Calculated properties

La$_2$Rh$_4$P$_3$ in I$\bar{4}$m2 was studied in r2SCAN meta-GGA, where its permittivity at 633 nm (ε1) equals 5.5 and its permittivity at 633 nm (ε2) equals 16. FeCo5 in P-62m was studied in r2SCAN meta-GGA, where its permittivity at 633 nm (ε1) equals -1.0 and its permittivity at 633 nm (ε2) equals 33. Within r2SCAN meta-GGA, Sc$_4$Rh$_7$Sn$_6$ in Im$\bar{3}$m is found to have a permittivity at 633 nm (ε1) of 3.3 and a permittivity at 633 nm (ε2) of 25. Within r2SCAN meta-GGA, MoPd3 in R-3m is found to have a permittivity at 633 nm (ε1) of -14 and a permittivity at 633 nm (ε2) of 34. Sc$_4$Bi$_3$Te in Cmmm was studied in r²SCAN+rVV10, where its permittivity at 633 nm (ε1) equals 10 and its permittivity at 633 nm (ε2) equals 14. Within r2SCAN meta-GGA, HfOs$_2$ Laves phase is found to have a permittivity at 633 nm (ε1) of 0.42 and a permittivity at 633 nm (ε2) of 35. SrCaIrSi in R3m was studied in r²SCAN+rVV10, where its permittivity at 633 nm (ε1) equals -1.2 and its permittivity at 633 nm (ε2) equals 8.6. Within r2SCAN meta-GGA, Ni2IrZn6 in P-3m1 is found to have a permittivity at 633 nm (ε1) of -5.9 and a permittivity at 633 nm (ε2) of 19. MgPd8Sn2 in Immm was studied in r2SCAN meta-GGA, where its permittivity at 633 nm (ε1) equals -7.1 and its permittivity at 633 nm (ε2) equals 20. Within r2SCAN meta-GGA, Ca2NiPt4Sn3 in P-4m2 is found to have a permittivity at 633 nm (ε1) of -7.6 and a permittivity at 633 nm (ε2) of 16. Within r2SCAN meta-GGA, Pd$_5$BiTe in P4/mmm is found to have a permittivity at 633 nm (ε1) of -5.9 and a permittivity at 633 nm (ε2) of 15. Within r²SCAN+rVV10, KNaAsSe$_3$ in Cmcm is found to have a permittivity at 633 nm (ε1) of 4.6 and a permittivity at 633 nm (ε2) of 1.2. Within r2SCAN meta-GGA, Zr$_3$Pd in Pm$\bar{3}$n is found to have a permittivity at 633 nm (ε1) of -11 and a permittivity at 633 nm (ε2) of 27. Sc4Pt5Al in P4/mmm was studied in r2SCAN meta-GGA, where its permittivity at 633 nm (ε1) equals -5.7 and its permittivity at 633 nm (ε2) equals 9.8. LaZn2P2 in P-3m1 was studied in r2SCAN meta-GGA, where its permittivity at 633 nm (ε1) equals 8.8 and its permittivity at 633 nm (ε2) equals 6.1. Within r2SCAN meta-GGA, Ca$_8$Au$_3$As$_2$ in Cmmm is found to have a permittivity at 633 nm (ε1) of 1.4 and a permittivity at 633 nm (ε2) of 3.6. Within r2SCAN meta-GGA, LuFeC$_2$ in Amm2 is found to have a permittivity at 633 nm (ε1) of 6.5 and a permittivity at 633 nm (ε2) of 14. Within r2SCAN meta-GGA, Au$_2$Ga$_2$Bi in I4/mmm is found to have a permittivity at 633 nm (ε1) of -18 and a permittivity at 633 nm (ε2) of 23. Within r2SCAN meta-GGA, SrMg6Ni6 in Immm is found to have a permittivity at 633 nm (ε1) of -8.0 and a permittivity at 633 nm (ε2) of 14. Ca$_2$CuSn in P4/mmm was studied in r2SCAN meta-GGA, where its permittivity at 633 nm (ε1) equals -4.7 and its permittivity at 633 nm (ε2) equals 13. Within r2SCAN meta-GGA, La3Mg7Pd4 in C2/m is found to have a permittivity at 633 nm (ε1) of -10 and a permittivity at 633 nm (ε2) of 14. Within r2SCAN meta-GGA, TiNi$_6$Ge in P4/mmm is found to have a permittivity at 633 nm (ε1) of -12 and a permittivity at 633 nm (ε2) of 37. Sr2Ir2ZnGa in Ibam was studied in r2SCAN meta-GGA, where its permittivity at 633 nm (ε1) equals -1.3 and its permittivity at 633 nm (ε2) equals 18. GaAl in P-1 was studied in r2SCAN meta-GGA, where its permittivity at 633 nm (ε1) equals -65 and its permittivity at 633 nm (ε2) equals 22. Within r²SCAN+rVV10, Y5SnTe5 in C2/m is found to have a permittivity at 633 nm (ε1) of 7.3 and a permittivity at 633 nm (ε2) of 5.7. Within r2SCAN meta-GGA, YCu4As2 in P42/mnm is found to have a permittivity at 633 nm (ε1) of 11 and a permittivity at 633 nm (ε2) of 17. In2Ir2O7 in Fd-3m was studied in r2SCAN meta-GGA, where its permittivity at 633 nm (ε1) equals 5.6 and its permittivity at 633 nm (ε2) equals 0.09. Within r²SCAN+rVV10, La5SbS4 in Immm is found to have a permittivity at 633 nm (ε1) of 0.88 and a permittivity at 633 nm (ε2) of 3.0. Mo$_2$Rh$_3$Ir$_3$ in Pm was studied in r2SCAN meta-GGA, where its permittivity at 633 nm (ε1) equals 11 and its permittivity at 633 nm (ε2) equals 49. Within r2SCAN meta-GGA, Sc$_2$Ni in P$\bar{6}$2m is found to have a permittivity at 633 nm (ε1) of 3.7 and a permittivity at 633 nm (ε2) of 16. NbVW in Cmme was studied in r2SCAN meta-GGA, where its permittivity at 633 nm (ε1) equals -4.9 and its permittivity at 633 nm (ε2) equals 27. Pt5GaSn in P4/mmm was studied in r2SCAN meta-GGA, where its permittivity at 633 nm (ε1) equals -4.6 and its permittivity at 633 nm (ε2) equals 29.